At the r²SCAN+D3(BJ) level, Zn substituting for Cu in CuBiSCl2 (Cmcm) (25% Zn) shows an a of 4.201 Å, a b of 12.29 Å, a lattice parameter c of 8.569 Å, an average of the 2 shortest interatomic distances from the doping site of 2.422 Å and a volumetric strain based on volume per atom of 3.716 %.